First-principles data

crystal & system & functional & remark & ¹⁷O QCC (C_Q) [MHz] \\
\hline
amorphous In-Ga oxide (In:Ga = 1:1) & O atom (bonded to 3 In and 1 Ga; to 2 In and 1 Ga without the defect; 3.29 Å from the defect) at interstitial H (charge +1; as a hydroxyl; nearest metals Ga at 2.3 Å, Ga at 2.5 Å, In at 2.7 Å, In at 2.8 Å and Ga at 3.3 Å) & LAK on r2SCAN geometries & such values missed their lab check; a learned potential made the glass; includes a lasting rearrangement of the glass & 1.88 \\